ωB97X-D3(BJ) run on WCl6 + CH3C(O)OH → W(CH3C(O)O)Cl5 + HCl (protonolysis, gas phase) finished: reaction entropy at 298 K and 1 bar = 0.3 J/(mol K), zero-point contribution to the reaction enthalpy = -13.2 kJ/mol